DFT (r2SCAN) gives orthorhombic Au4Ga2Sn [Cmmm, no. 65] an unscreened Drude ħω_p of 6.80 eV, a smallest eigenvalue of the unscreened plasma frequency tensor of 6.63 eV, an energy of the lowest-lying plasmon of 10.99 eV, a −ε′/ε″ (633 nm) of 1.3, a solar absorptance αs (opaque) of 21 % and a T_lum (film thickness 10 nm) of 20 %.
DFT (r2SCAN) gives tetragonal Sc2AgAu [P4/mmm, no. 123] a shortest Sc–Ag bond length of 2.94 Å and a shortest Sc–Au bond length of 2.94 Å.
DFT (r2SCAN) predicts that tetragonal Sr2IrSnN [P4/mmm, no. 123] has a n(N 2p) per atom summed over filled states of 4.2 and a centroid of the occupied N 2p PDOS (EF = 0) of -4.86 eV.
r2SCAN with spin–orbit coupling predicts that orthorhombic Sr2BiAlSe5 [Cmc2_1, no. 36] has a valence-band spin splitting of 30 meV, a spin splitting ΔCB of 5 meV and a linear spin-splitting coefficient of the conduction band of 0.20 eV Å.
r2SCAN+rVV10 predicts that monoclinic La3PSe2 [C2/c, no. 15] has a 5d-projected local density of states at the Fermi level per eV per lanthanum atom of 0.61, a 4f-projected local density of states at the Fermi level per eV per lanthanum atom of 0.12, a 3p-projected local density of states at the Fermi level per eV per phosphorus atom of 0.067 and a 4p-projected local density of states at the Fermi level per eV per selenium atom of 0.052.
r2SCAN+rVV10 shifted to the HSE06 gap gives Fr2TlBiI6 [Fm-3m] a direct absorption coefficient at 589 nm of 7.3 per μm and a theoretical maximum power conversion efficiency of a 0.5 μm thick solar cell from direct absorption of 30.2 %.
DFT (r2SCAN) gives Sr2InReO6 [P21/c] an opposite-spin valence band edge below the VBM of 2.58 eV and a width of the fully spin-polarized energy window above the CBM of 0.80 eV.
DFT (r2SCAN) gives monoclinic MoSb2S [C2/m, no. 12] an unscreened Drude ħω_p of 2.16 eV, a smallest eigenvalue of the unscreened plasma frequency tensor of 0.42 eV, an energy of the lowest-lying plasmon of 18.77 eV, a solar absorptance αs (opaque) of 54 %, a T_lum (film thickness 10 nm) of 24 % and a hyperbolic spectral bandwidth Δ(ħω) of 0.09 eV.